GdMg₄Tl₃ (Amm2, orthorhombic); DFT (r2SCAN); enthalpy of formation: -0.08 eV atom⁻¹
mercury selenide (HgSe) (C2/c, monoclinic); optB86b-vdW; enthalpy of formation: -0.11 eV atom⁻¹ [measured: HgSe (sphalerite, F-43m): formation enthalpy -58.6 kJ/mol, or -0.304 eV/atom]
YRh₂PtGa₂ (Cmmm, orthorhombic); DFT (r2SCAN); enthalpy of formation: -0.91 eV atom⁻¹
Cu₁₁O₆ (C2/m, monoclinic); DFT (r2SCAN); enthalpy of formation: -0.48 eV atom⁻¹
Cs2PtXe2 (I-42d); r2SCAN+rVV10; enthalpy of formation: 0.07 eV atom⁻¹
Na₂GaAlTe₄ (I-42m, tetragonal); r2SCAN+rVV10; enthalpy of formation: -0.76 eV atom⁻¹
MnAuF₆ (P-1, triclinic); r2SCAN+U; enthalpy of formation: -1.95 eV atom⁻¹
KInSn₂ (P2₁2₁2₁, orthorhombic); DFT (r2SCAN); enthalpy of formation: -0.27 eV atom⁻¹
Ta₂Nb₆Os₇B₂ (Cmmm, orthorhombic); DFT (r2SCAN); enthalpy of formation: -0.35 eV atom⁻¹
yttrium(III) telluride (Y₂Te₃) (Cmcm, orthorhombic); DFT (r2SCAN); enthalpy of formation: -1.63 eV atom⁻¹
Pb2Au4SeS3 (P21); r2SCAN+rVV10; enthalpy of formation: -0.28 eV atom⁻¹
Pt₂Te₃ (R-3, rhombohedral); optB86b-vdW; enthalpy of formation: -0.26 eV atom⁻¹